Calculated properties

| Compound | Symmetry | Method | Remark | Result |
|---|---|---|---|---|
| TiW3S6Se2 | R-3m | PET-OMAD-S (machine-learned potential) | - | volume 18 Å³ per atom |
| Ce2NiGe | P21/m | MACE-MPA-0 (machine-learned potential) | without LO-TO splitting | top optical phonon 173 cm⁻¹ |